First-principles data

cubic YScFe4 [F-43m]; PW91; calculated band gap 0.0 eV
tetragonal BaCrSb2 [I4/mmm], uniaxial strain ε = -0.75% along [001]; DFT-PBEsol; calculated band gap 0.0 eV
orthorhombic InBN2 [Cmm2]; DFT (LDA) (remark: doubtful: the gap is so narrow that the bands may be crossed or inverted); calculated band gap 0.1 eV
hexagonal Y2InGaO6 [P-6m2], uniaxial strain ε = +1% along [11-20]; PBE0@PBE; calculated band gap 4.7 eV
trigonal Ti3Pt3Ge2Si [P3m1], -1% equibiaxial strain in (0001); GLLB-SC; calculated band gap 1.4 eV
In2Ga2SSe3 [P3m1], at 2 GPa; GW (G0W0@PBE); calculated band gap 1.4 eV
full-Heusler TiFe2Sn, applied [001]–[110] shear of +3.38%; HSEsol; calculated band gap 1.4 eV
Na2MoO4 [Fd-3m], -1% uniaxial strain along [001]; DFT-r2SCAN; calculated band gap 4.9 eV [experiment: unstrained Na2MoO4 (Fd-3m): optical gap = 4.57 eV (absorption edge from [F(R)hv]^2 plot, UV-Vis diffuse reflectance)]
neighborite (NaMgF3); HSE06@PBE; calculated band gap 9.2 eV
rhombohedral LiHV2O6 [R3], at 1.5 GPa; DFT-HSE06; calculated band gap 3.3 eV
Ag2TeO3 [C2/m], -3% uniaxial strain along [100], other dimensions held; HSE06@PBE; calculated band gap 2.4 eV
4H-SiC [P6_3mc]; HSE06@PBE; calculated band gap 3.2 eV [experiment: band gap = 3.23 eV (4H, approximate)]
tetragonal HfSF2 [P4/mmm]; DFT-HSE06; calculated band gap 2.5 eV
ZnGeTi2O6 [R3], -3% biaxial strain in the (0001) plane, other dimensions held; HSE03; calculated band gap 1.7 eV
tetragonal NaInClI [P4/mmm]; WC; calculated band gap 0.8 eV
tetragonal Ga2PN [P-4m2], at 2 GPa; HSEsol; calculated band gap 0.2 eV